Simulation summary

At the LDA (VWN) level, MgZnO2 (space group P4/mmm, no. 123) (-1% uniaxial strain parallel to [100]) (remark: doubtful) shows a harmonic mean of the directional hole effective masses of 0.732 m_0. At the GLLB-SC level, WMoS2Se2 (space group P3m1, no. 156) (-1% uniaxial strain parallel to [11-20]) shows a harmonic mean of the directional hole effective masses of 0.799 m_0.